Computed values

HSE06+D3 gives KSbI4 [C2/m] an E_f of -0.74 eV/atom.
r2SCAN meta-GGA predicts that Mo2O5 [Cmmm] has an E_f of -2.07 eV/atom.
r2SCAN meta-GGA predicts that BiI2Cl [C2/m] has an E_f of -0.71 eV/atom.
r2SCAN meta-GGA gives Zr4N3H [Pm-3m] an E_f of -1.53 eV/atom.
DFT-LDA predicts that Cs2SeI4 [I4/mmm] has an E_f of -0.85 eV/atom.
DFT (PBE) gives Li2Pb [Cmcm] an E_f of -0.31 eV/atom.
DFT (PBEsol) gives LaZn2Sn2 [I4/mmm] an E_f of -0.42 eV/atom.
rev-vdW-DF2 predicts that NbSiAs [P4/nmm] has an E_f of -0.61 eV/atom.
HSE06 hybrid DFT predicts that Ra2SrF6 [I4/mmm] has an E_f of -3.94 eV/atom.
r2SCAN meta-GGA gives Pr3Ga5O12 [Ia-3d] an E_f of -2.72 eV/atom.
r²SCAN+rVV10 gives BaPoO3 [Pnma] an E_f of -2.03 eV/atom.
r2SCAN meta-GGA predicts that KAg4Sb2 [R-3m] has an E_f of -0.18 eV/atom.